Ti₉O (Cm) by DFT (PBE) -> calculated band gap Eg 0.00 eV
Zr₂Te₃I (P-3m1) by r²SCAN+rVV10 -> formation enthalpy -1.04 eV atom⁻¹
Ir₂Ni₂MoW (P2₁/m) by DFT-LDA -> crystallographic density Dx 16.62 g/cc, DOS(EF) 0.95 per eV per atom
LiH (P6₃/mmc) by DFT (PBE) -> magnetization M 0.00 μB/atom
HgBi₂Se₄ (C2/m) by r²SCAN+rVV10 -> formation enthalpy -0.35 eV atom⁻¹
CsNbBr3 (P63/mmc) by r²SCAN+rVV10 -> formation enthalpy -1.40 eV atom⁻¹
Cd₂CN₂F₂ (P2/m) by hybrid DFT (HSE06) -> calculated direct band gap 3.28 eV
VInCl₃ (R-3) by r²SCAN+U+rVV10 -> magnetization M 0.00 μB/atom
WRb₂NF₅ (I4mm) by hybrid DFT (HSE06) -> calculated direct band gap 4.86 eV
Ti₃O (P-31c) by DFT (r2SCAN) -> crystallographic density Dx 4.91 g/cc, energy relative to competing phases -16 meV atom⁻¹, cohesive energy 5.75 eV atom⁻¹, DOS(EF) 0.53 per eV per atom
InCsF₄ (P4/mmm) by hybrid DFT (HSE06) -> calculated band gap Eg 6.41 eV
FeRb₂Cl₄ (I4/mmm) by r²SCAN+U -> largest local moment 3.60 Bohr magnetons, μ_0M_s 0.00 T, FM stabilisation energy against the most favourable competing order -40 meV per magnetic atom